DFT results

TiRu [Pm3̄m], La replacing Ru, rich limits from the elemental reference phases or the onset of spontaneous vacancy formation, neglecting secondary compound phases by PBEsol on r²SCAN geometries (remark: not checked against measurements; may not be converged with the cell's size) -> heat of solution of bulk lanthanum at the Ru-rich limit 5.33 eV, heat of solution of bulk lanthanum at the Ti-rich limit 3.82 eV
amorphous In-Ga-O with In:Ga = 3:1, In atom (bonded to 6 O; 3.62 Å from the defect) at interstitial H (charge -1; as H on metal; nearest metals In at 1.8 Å, Ga at 2.1 Å, In at 2.7 Å, In at 2.9 Å and In at 3.3 Å) by LAK on r²SCAN geometries (remark: such values missed their lab check, which had only other elements; a learned potential made the glass; usually not the lowest form at this charge) -> ¹¹⁵In NQCC (C_Q) -129 MHz
clean GaN(101̄0) surface, C atom (bonded to H, 2 C and Ru; C-C 1.42 to 1.43 Å, C-Ru 2.13 Å; one of 7 alike) of intact adsorbed RuCp2, 1.01 nm⁻² coverage by HSE06 ΔSCF on r²SCAN+rVV10 geometries (remark: its lab check passed, but had no case like this; partly dissociated, with a bond stretched by over 18%) -> binding energy E_b of the carbon 1s level with respect to the vacuum level of the surface without adsorbates (calibrated to one measured line) 289.79 eV
the reaction H2O* → OH* + H* on Mo(321) precovered with 3.0 (CH3)3CN per nm², 1.67 nm² cell by harmonic transition-state theory on r²SCAN+rVV10//rev-vdW-DF2 (remark: the same calculation in rev-vdW-DF2 missed its lab check on clean surfaces' barriers; the layer rearranges into a lower form than its reference; the layer has a lower arrangement that the search missed; counts from the reactant's rearranged layer; the top may be too high, as its layer is in a higher form than the reactant's; the search may have missed a lower arrangement of the layer) -> log10 of the forward rate constant in s⁻¹ at 200 °C 10.8, log10 of the forward rate constant in s⁻¹ at 300 °C 11.1, log10 of the forward rate constant in s⁻¹ at 400 °C 11.3
7.5 F/nm² adsorbed on the initially bare 4H-SiC (112̄0) surface, reaction F(g) → F(surface), surface unit cell of 1.07 nm² by RPBE//r²SCAN+rVV10 (remark: r2SCAN+rVV10 missed its lab check on metals) -> mean energy change of the reaction on going from zero to this coverage -5.05 eV
amorphous In-Zn oxide (In:Zn = 1:5), Zn atom (neighbours O at 1.89, 1.91 and 1.94 Å; nearest metal Zn at 2.71 Å; 1.85 Å from the defect) at an O vacancy (charge +2; the missing O was bonded to 4 Zn; nearest metals Zn at 1.9 Å, Zn at 1.9 Å, Zn at 2.1 Å, Zn at 2.3 Å and Zn at 3.4 Å) by LAK on r²SCAN geometries (remark: such values missed their lab check; a learned potential made the glass; includes a lasting rearrangement of the glass) -> ⁶⁷Zn quadrupole coupling constant (C_Q) 50.7 MHz, electric-field-gradient (EFG) asymmetry η 0.33
a-Si₃N₄ with F and NH after structural rearrangement, one impact of a neutral 25 eV Cl atom, normal incidence, b(H) = 1.77 Å and b(N) = 1.30 Å, with H 0.7 Å above the top and N at it, T_s = 0 K by r²SCAN molecular dynamics (remark: not checked against measurements; a longer run might end differently; one trajectory, not a mean; a learned potential made the glass) -> relaxed chlorine depth below the host's highest atom, negative above it, for the atom that stays -1.3 angstrom, distance from the Cl that stays to the nearest H atom (after relaxing) 2.45 Å, count of broken slab bonds among the remaining atoms after relaxation 0.00
ligand-exchange pathway from RuOF₄ + SiH₂Cl₂ to RuH(O)F₃ + SiHCl₂F in the gas phase by ωB97M-V//ωB97X-D3(BJ) (remark: not checked against measurements; a species has a lower, rearranged form) -> Δ_rH(298 K) -186.5 kJ/mol, ΔG of reaction at 100 °C and 1 bar -194.0 kJ/mol, ΔG of reaction at 200 °C and 1 bar -196.1 kJ/mol, ΔG of reaction at 300 °C and 1 bar -198.1 kJ/mol, ΔG of reaction at 400 °C and 1 bar -200.1 kJ/mol